Compound  Symmetry  Case  Theory  Remark  Calculated electronic band gap [eV]
Cr3Zn2O8  C2/m  -  hybrid DFT (HSE06)  doubtful  0.97
Ga3PAs2(0 1 0) surface  Cc  11.8 Å slab  hybrid DFT (HSE06)  -  1.60